Computed values

SiO2/Si3N4 stack, N atom (bonded to 4 Si at 1.74 to 2.02 Å; 2.4 Å from the defect's centre; 6.1 Å into the amorphous Si3N4 from the interface) at an N vacancy (charge -3; 4.6 Å into the amorphous Si3N4 from the interface) in a stack; r2SCAN ΔSCF on HSE06 geometries (remark: atoms' shifts narrowly missed their lab check; one small model of the interface; atoms move off their sites); N 1s core-level shift relative to the same atom in the defect-free structure -0.93 eV
dissociation of adsorbed C6H6 into adsorbed cyclo[CCHCHCHCHCH] and adsorbed H on Ni(111); RPBE//rev-vdW-DF2; activation energy from the adsorbed reactant 1.38 eV; apparent activation barrier, referenced to the gas-phase reactant 1.37 eV
amorphous In-Ga-Zn oxide (In:Ga:Zn = 5:1:6), O atom (neighbours Zn at 1.95 Å (which has 5 O), Zn at 2.04 Å (5 O), In at 2.15 Å (5 O), In at 2.27 Å (5 O); 2.74 Å from the defect) at interstitial H (charge -1; as H on metal; nearest metals In at 1.8 Å, Zn at 2.2 Å, Zn at 2.5 Å, Zn at 3.2 Å and In at 3.3 Å); HSE06 ΔSCF on r2SCAN geometries (remark: not checked against measurements; a learned potential made the glass; usually not the lowest form at this charge; without the cell's charged background, about 0.2 eV higher per unit of positive charge); XPS chemical shift ΔEb of the O 1s level relative to its mean in the defect-free film -0.77 eV
diamond cubic elemental silicon, nearest-neighbor Bi(Si)–Si(i) pair, charge +1, atom: Bi with 4 Si at 2.62 to 2.66 Å, part of the defect; PBEsol ΔSCF on r2SCAN geometries (remark: such values missed their lab check, which had only other elements; one k-point can split like atoms by about 0.3 eV; the frozen core may make Bi's shifts too large); Bi 4f XPS chemical shift vs. Bi on the Si site (q = +1) -0.25 eV